Computed values

Task: estimate the vdW-DF2 result for a neutral Se vacancy in KFeSSe (space group P2) (32-atom cell).
Answer: total spin moment m_s of the cell 0.009 Bohr magnetons and largest on-site spin moment 2.819 Bohr magnetons